tetragonal TiNi2Si3 (I4/mmm, no. 139), (1 0 1) slab, thickness t = 7.3 Å by DFT-HSE06 -> density of states within about 0.2 eV of the Fermi level 0.292 states/eV per atom
orthorhombic HfRhSi (Pnma, no. 62), (0 1 0) slab, thickness t = 7.8 Å by MS0 -> density of states within about 0.2 eV of the Fermi level 0.788 states/eV per atom
tetragonal YZr2Zn (P4mm, no. 99), (1 1 0) slab, thickness t = 7.0 Å by DFT-PBEsol -> density of states within about 0.2 eV of the Fermi level 1.370 states/eV per atom
monoclinic La3Co2Ga3 (C2/m, no. 12) by DFT-HSE06 -> density of states within about 0.2 eV of the Fermi level 0.402 states/eV per atom
NbNi2Sn, (110) film, about 11 Å thick, with Ge for the outermost Sn by BEEF-vdW -> density of states within about 0.2 eV of the Fermi level 0.650 states/eV per atom
Y2Mo2Ge2C, (100)-cut slab, ~9 Å thick, indexed on the ordered crystal's axes, outermost Mo replaced by W by DFT-r2SCAN -> density of states within about 0.2 eV of the Fermi level 0.506 states/eV per atom
orthorhombic ScZnIn2 (Cmcm, no. 63), (0 0 1) slab, thickness t = 7.4 Å by DFT-PBEsol (remark: doubtful) -> density of states within about 0.2 eV of the Fermi level 0.679 states/eV per atom
orthorhombic PtNi4CuAl4 (Amm2, no. 38), (0 1 0) slab, thickness t = 5.7 Å by DFT-r2SCAN -> density of states within about 0.2 eV of the Fermi level 0.576 states/eV per atom
Sc8FeCu2 (C2/m), (110) surface, 4.5 Å film by DFT-PBEsol -> density of states within about 0.2 eV of the Fermi level 1.375 states/eV per atom
orthorhombic Ag3Cu7 (Pmmm, no. 47), (1 1 0) slab, thickness t = 6.1 Å by DFT-HSE06 (remark: doubtful) -> density of states within about 0.2 eV of the Fermi level 0.325 states/eV per atom
tetragonal BaCaZn (P4/nmm, no. 129) by DFT (LDA) -> density of states within about 0.2 eV of the Fermi level 0.796 states/eV per atom
tetragonal LaSc5Zn4 (P4/mmm, no. 123), (1 0 1) slab, thickness t = 9.8 Å by r²SCAN+SOC -> density of states within about 0.2 eV of the Fermi level 1.062 states/eV per atom